When monoclinic TaNb2V2 (No. 8) is calculated with vdW-DF-cx (remark: doubtful: it includes the strain energy of another functional's geometry), the ΔH_mix relative to TaNb4 (I4/m) and TaV4 (I4/m) is 43.53 meV per atom.